DFT results

[r²SCAN with semicore states] amorphous In-Ga oxide (In:Ga = 1:5), Ga atom (bonded to 5 O at 1.85 to 2.27 Å), defect-free, quenched sample 1 (remark: such values missed their lab check; a learned potential made the glass): quadrupole coupling C_Q of ⁷¹Ga = 14.4 MHz
[r²SCAN+rVV10] HfO2(-111) (monoclinic, hydroxylated, terminal OH 2.3/nm², bridging OH 2.3/nm²), band of the scissor of CH2 bonded to C and S (one mode per cell) at the reacting site after the step OH* + EtSH → SEt* + H2O, in-plane cell area of 1.3 nm² (remark: not checked against measurements; the product may have lower forms): infrared intensity (per cell, field normal to the surface) = 0.0 km/mol
[PBE0-D3(BJ)//ωB97X-D3(BJ)] gas-phase electron-impact dissociative ionization TiH3(SH) + e⁻ → TiH2(SH)⁺ (rearranged) + H + 2e⁻ (remark: not checked against measurements): thermochemical threshold energy at 0 K = 9.26 eV
[LDA] monoclinic P21/c HfO2 with 9.38% cation-site Co doping and 4.69% of O sites vacant for charge compensation, cell and ions relaxed to zero stress, single Hf29Co3O61 SQS cell (remark: not checked against measurements; the gap is narrow, which makes responses unsure): mean optical permittivity = 5.17
[HSE06-D3(BJ)//r²SCAN+rVV10] bare rutile TiO2(110), ligand transfer O* + SOCl2 → O-SOCl* + Cl*, which hands Cl to a top Ti atom (originally bonded to 5 O), 1.15 nm² cell (remark: not checked against measurements; sensitive to the slab's thickness): activation barrier (from the adsorbed state) = 0.34 eV, transition-state energy (relative to the separated reactants) = -0.76 eV, reverse barrier = 1.52 eV, overall barrier (largest rise from any state to a later one) = 0.34 eV
[r²SCAN ΔSCF on r²SCAN+rVV10 geometries] clean Ge(100)-p(2×2) with buckled dimers, surface Ge atom (bonded to 3 Ge, and to N of the adsorbate; 0.4 Å below the adsorbate-free surface's top heavy atom) beside the adsorbed product of the step SiMe3(NMe2) → SiMe3* + NMe2*, θ = 0.78 nm⁻² (remark: its lab check passed, but had no case like this; a 3p hole stands in for the 3d one; the product may have lower forms): core-level Ge 3d5/2 binding energy (from the vacuum level of the adsorbate-free surface, calibrated to one measured line) = 33.95 eV, core-level Ge 3d5/2 binding-energy shift (relative to the substrate's own line) = 0.15 eV, initial-state part of the Ge 3d5/2 shift (relative to the substrate's own line) = -0.07 eV, final-state (screening) part of the Ge 3d5/2 shift (relative to the substrate's own line) = 0.22 eV
[rev-vdW-DF2] the reaction Al(N(CH3)2)2(acac)* → Al(N(CH3)2)2* + acac* on Al-terminated RuAl(100), acac: acetylacetonate: Al-O distance in the transition state (breaking bond) = 4.06 Å, magnitude of the transition state's imaginary frequency (rigid slab) = 74 cm-1, zero-point correction to the forward barrier = -0.03 eV
[r²SCAN+rVV10] single Rh adatom on 2 ML pseudomorphic Co/Rh(111) (remark: not checked against measurements; it's partly embedded in the top layer; the added element's arrangement is assumed): hopping diffusion barrier in the easiest direction = 0.450 eV, barrier for exchange with a surface atom = 0.515 eV
[optB88-vdW//rev-vdW-DF2] CH3C(CH)(CH3)NH2* dissociation to CH3C(C)(CH3)NH2* + H* at the (110) surface of molybdenum (remark: not checked against measurements): reaction energy (each species adsorbed separately) = -0.51 eV
[RPBE ΔSCF on r²SCAN+rVV10 geometries] Ru(0001)-p(2×2)-O (θ = 1/4, hcp sites), surface Ru atom (bonded to 9 Ru, and to N of the adsorbate; 1.1 Å below the adsorbate-free surface's top heavy atom; one of 2 alike) beside intact adsorbed Zr(NMe2)4, θ = 0.99 nm⁻² (remark: its lab check passed, but had no case like this): core-level Ru 3d5/2 binding energy (from the Fermi level, calibrated to one measured line) = 279.71 eV, core-level Ru 3d5/2 binding-energy shift (relative to the substrate's own line) = -0.28 eV
[r²SCAN] S substituting for Ir at the metastable form of the coincidence interface of IrAl(110) with O-terminated α-quartz SiO2(0001), most stable site, one solute atom per 1.27 nm², matched at 10:6 surface cells, rotated by 0°, SiO2 strained by 1.4% and -0.6% (remark: an idealized interface, with no sites tried inside the SiO2; the partner has distorted; the clean interface may be only metastable; the host has moments that may be an artifact): shortest S-Ir distance from the solute = 2.27 Å, shortest S-Al distance from the solute = 2.85 Å, shortest S-O distance from the solute = 3.10 Å, Bader charge of the S solute = -0.44 e, Voronoi volume of the S solute = 20.1 Å³
[r²SCAN+rVV10] slab model of the orthorhombic Pca21 Hf0.5Zr0.5O2 (011) surface (free-standing, 8 cation layers), polarization along the c axis, alternating Hf/Zr layers, per 37 Å² surface cell: 4 adsorbed H2O per side, 1 H⁺ moved from the positive to the negative side (remark: not checked against measurements; rough, as the bare film leaves this phase): energy change from the bare film (per cell, taking up H2O, negative if favorable) = -9.961 eV